First-principles data

[r2SCAN meta-GGA] TbCr2Si2 (I4/mmm): volume-normalised absorption cross-section of a small spherical particle in water over 400–700 nm = 12 μm²/μm³, volume-normalised absorption cross-section of a small spherical particle in water over 700–1350 nm = 5.1 μm²/μm³
[r2SCAN meta-GGA] strontium copper silicide SrCuSi3 (I4mm): volume-normalised absorption cross-section of a small spherical particle in water over 400–700 nm = 10 μm²/μm³, volume-normalised absorption cross-section of a small spherical particle in water over 700–1350 nm = 4.6 μm²/μm³
[r2SCAN meta-GGA] Pd-Pt-Ag compound Pd6PtAg (P4/mmm): volume-normalised absorption cross-section of a small spherical particle in water over 400–700 nm = 16 μm²/μm³, volume-normalised absorption cross-section of a small spherical particle in water over 700–1350 nm = 3.0 μm²/μm³
[r2SCAN meta-GGA] AlHf3N2 (P63/mmc): volume-normalised absorption cross-section of a small spherical particle in water over 400–700 nm = 16 μm²/μm³, volume-normalised absorption cross-section of a small spherical particle in water over 700–1350 nm = 3.9 μm²/μm³